First-principles data

Mg₂Cd₂ZnS₅ [Imm2], (100) face, 6.0 Å film
functional: hybrid DFT (HSE06)
mean distance to the closest neighbouring atom: 2.398 Å
vertical distance between the film's topmost and bottommost nuclei: 4.348 Å
smallest interatomic separation: 2.305 Å

UPtGe [Imm2], (100) face, 6.5 Å film
functional: DFT (PBEsol)
mean distance to the closest neighbouring atom: 2.644 Å
vertical distance between the film's topmost and bottommost nuclei: 4.810 Å
smallest interatomic separation: 2.474 Å

CoCu3 [C2/m], (010) surface, 7.4 Å film
functional: DFT (r2SCAN)
mean distance to the closest neighbouring atom: 2.428 Å
vertical distance between the film's topmost and bottommost nuclei: 6.120 Å
smallest interatomic separation: 2.320 Å

AgCu₂, (11-20) film, about 8 Å thick ({211} on the underlying cubic axes), with Al for the outermost Ag
functional: DFT (PBEsol)
mean distance to the closest neighbouring atom: 2.515 Å
thickness d from the bottommost to the topmost atom: 7.199 Å
separation between a replacement atom and the closest atom in the rest of the thin film: 2.481 Å

Y₂IrNi [P2₁/m], (100) face, 10.4 Å film
functional: DFT (PBEsol)
mean distance to the closest neighbouring atom: 2.685 Å
vertical distance between the film's topmost and bottommost nuclei: 8.127 Å
smallest interatomic separation: 2.489 Å

Sr₃SSe₂ [P3̄m1], (112̄0) face, 6.5 Å film
functional: hybrid DFT (HSE06)
mean distance to the closest neighbouring atom: 3.020 Å
vertical distance between the film's topmost and bottommost nuclei: 4.457 Å
smallest interatomic separation: 2.948 Å

Mg₃YCu₃, (0001) film, about 9 Å thick (on the ordered crystal's own axes), with Cd for the outermost Mg
functional: DFT (PBEsol)
mean distance to the closest neighbouring atom: 2.609 Å
thickness d from the bottommost to the topmost atom: 6.835 Å
separation between a replacement atom and the closest atom in the rest of the thin film: 2.741 Å

Au₈Ag₃, (100) film, about 13 Å thick ({510} on the underlying cubic axes), with Pt for the outermost Au
functional: DFT (PBEsol)
mean distance to the closest neighbouring atom: 2.791 Å
thickness d from the bottommost to the topmost atom: 12.08 Å
separation between a replacement atom and the closest atom in the rest of the thin film: 2.650 Å

Ni₃Au₂CuSn₆ [P3̄1m], (112̄0) face, 10.6 Å film
functional: DFT (r2SCAN)
mean distance to the closest neighbouring atom: 2.574 Å
vertical distance between the film's topmost and bottommost nuclei: 9.336 Å
smallest interatomic separation: 2.520 Å

Hf₄InC₂Sb, (11-20) film, about 8 Å thick (on the ordered crystal's own axes), with Bi for the outermost Sb
functional: DFT (PBEsol)
mean distance to the closest neighbouring atom: 2.381 Å
thickness d from the bottommost to the topmost atom: 7.851 Å
separation between a replacement atom and the closest atom in the rest of the thin film: 2.983 Å

BaVNiAs2 [I-4m2], (100) surface, 5.9 Å film
functional: DFT (PBEsol)
mean distance to the closest neighbouring atom: 2.536 Å
vertical distance between the film's topmost and bottommost nuclei: 4.247 Å
smallest interatomic separation: 2.293 Å

Mg₄IrPdIn₂ [P6̄m2], (112̄0) face, 9.2 Å film
functional: DFT (r2SCAN)
mean distance to the closest neighbouring atom: 2.695 Å
vertical distance between the film's topmost and bottommost nuclei: 7.973 Å
smallest interatomic separation: 2.585 Å

orthorhombic nickel germanide [Pnma], (001) face, 11.5 Å film
functional: DFT (r2SCAN)
mean distance to the closest neighbouring atom: 2.334 Å
vertical distance between the film's topmost and bottommost nuclei: 10.48 Å
smallest interatomic separation: 2.310 Å

Hf₂Ir [I4/mmm], (001) face, 10.4 Å film
functional: DFT (r2SCAN)
mean distance to the closest neighbouring atom: 2.756 Å
vertical distance between the film's topmost and bottommost nuclei: 8.397 Å
smallest interatomic separation: 2.684 Å

2H-tantalum disulfide, sheet, 2 layers
functional: r²SCAN+D3(BJ)
mean distance to the closest neighbouring atom: 2.468 Å
thickness d from the bottommost to the topmost atom: 9.268 Å
mean interlayer distance: 6.163 Å

SnGeSeTe [R3m], (010) face, 8.3 Å film
functional: DFT (PBEsol)
mean distance to the closest neighbouring atom: 2.677 Å
vertical distance between the film's topmost and bottommost nuclei: 6.449 Å
smallest interatomic separation: 2.579 Å

hafnium disilicide (HfSi₂), (0001) film, about 11 Å thick, with V for the outermost Hf
functional: DFT (PBEsol)
mean distance to the closest neighbouring atom: 2.519 Å
thickness d from the bottommost to the topmost atom: 8.859 Å
separation between a replacement atom and the closest atom in the rest of the thin film: 2.437 Å

β-RbCrCl3 [C2/m], (110) surface, 12.0 Å film
functional: hybrid DFT (HSE06)
remark: not the ground state
mean distance to the closest neighbouring atom: 2.573 Å
vertical distance between the film's topmost and bottommost nuclei: 9.816 Å
smallest interatomic separation: 2.387 Å

L12 MnPt₃ [Pm3̄m], (311) face, 3.5 Å film
functional: DFT (PBEsol)
mean distance to the closest neighbouring atom: 2.601 Å
vertical distance between the film's topmost and bottommost nuclei: 2.280 Å
smallest interatomic separation: 2.571 Å

Nb3Rh [Fm-3m], (110) surface, 4.5 Å film
functional: DFT (r2SCAN)
mean distance to the closest neighbouring atom: 2.623 Å
vertical distance between the film's topmost and bottommost nuclei: 2.204 Å
smallest interatomic separation: 2.618 Å

SrUO4 [R-3m], (11-20) surface, 7.8 Å film
functional: hybrid DFT (HSE06)
mean distance to the closest neighbouring atom: 2.103 Å
vertical distance between the film's topmost and bottommost nuclei: 6.000 Å
smallest interatomic separation: 1.915 Å

Ca₂BeN₂ [I4/mmm], (100) face, 7.0 Å film
functional: DFT (r2SCAN)
mean distance to the closest neighbouring atom: 1.815 Å
vertical distance between the film's topmost and bottommost nuclei: 5.394 Å
smallest interatomic separation: 1.520 Å

Ta₄Ru [I4/m], (110) face, 5.1 Å film
functional: DFT (r2SCAN)
mean distance to the closest neighbouring atom: 2.687 Å
vertical distance between the film's topmost and bottommost nuclei: 3.650 Å
smallest interatomic separation: 2.647 Å

Ti₂Sn [P6₃/mmc], (101̄0) face, 8.1 Å film
functional: DFT (r2SCAN)
mean distance to the closest neighbouring atom: 2.727 Å
vertical distance between the film's topmost and bottommost nuclei: 7.176 Å
smallest interatomic separation: 2.690 Å